First-principles data

Formula & System & Theory & Remark & Result \\
\hline
non-crystalline SiO$_2$ & one HCl molecule, at the transition state in the bottleneck of one simulation cell, within a ring of 8 Si and 8 O, centered 2.03 Å from the nearest atom of the unperturbed glass, shortest contact H···O 1.91 Å & r²SCAN+rVV10 & a learned potential made the glass & highest harmonic eigenfrequency of the guest with the glass immobilised 2800 cm-1; harmonic vibrational frequency of the guest's 2nd highest mode with the glass atoms frozen 560 cm-1; 3rd highest guest harmonic frequency in the frozen-host approximation 280 cm-1; 4th highest harmonic frequency of the guest (host atoms fixed) 250 cm-1; 5th highest harmonic frequency of the guest (host atoms fixed) 170 cm-1 \\
isolated Ge⁰–Lu⁰ atom pair & state: lowest found, energy reference: free atoms & scalar-relativistic ωB97M-V & not checked against measurements & interaction energy at a separation of 0.8 Å 457.5 eV; interaction energy at a separation of 0.9 Å 278.2 eV; interaction energy at a separation of 1 Å 174.7 eV; interaction energy at a separation of 1.1 Å 111.1 eV; interaction energy at a separation of 1.2 Å 71.02 eV; interaction energy at a separation of 1.3 Å 45.64 eV \\